Computed values

With HSE06 hybrid DFT, we obtain for molybdenum replacing titanium (Mo(Ti)) in rutile titania in P4₂/mnm, No. 136 (charge -1, spin 3/2, about D2h symmetry, nucleus: Ti with 6 O at 1.90 to 2.01 Å, 2.95 Å from the atom with the most spin, mean of 2 alike) (remark: not checked against measurements) a ⁴⁷Ti QCC of 22.1 MHz and an asymmetry of the EFG tensor of 0.16.
With PBEsol on HSE06 geometries, we obtain for palladium replacing titanium (Pd(Ti)) in tetragonal strontium titanium oxide (charge -1, spin 1/2, about C1 symmetry, nucleus: Ti with 6 O at 1.80 to 2.06 Å, 3.91 Å from the atom with the most spin) (remark: not checked against measurements; some of the distortion may be the host's own) a ⁴⁷Ti QCC of -25.0 MHz.